| compound | symmetry | system | method | remark | E_form [eV/atom] |
|---|---|---|---|---|---|
| V₃Se₂Te₄ | P3m1, #156 | ferromagnetic | rev-vdW-DF2 | - | -0.40 |
| Bi₂LaLi₂Ag | P-3m1, #164 | - | optB88-vdW | - | -0.61 |
| CsInTe2 | Ama2 | - | WC | doubtful: it includes the strain energy of another functional's geometry | -0.64 |
| AlIn₂La₆Ge | F222, #22 | - | PBEsol | - | -0.47 |
| Nb2V3Mo2 | R-3m | - | HSE06 | doubtful: this method may have relaxed the cell to another structure than the given one | -0.03 |
| TiNiCu4Al2 | Pmmm | - | r²SCAN | - | -0.16 |
| Hg₆PbTe₇ | R3m, #160 | - | r²SCAN | - | -0.19 |
| Tl₄Rh₆NbTi | Cmmm, #65 | - | r²SCAN | - | -0.20 |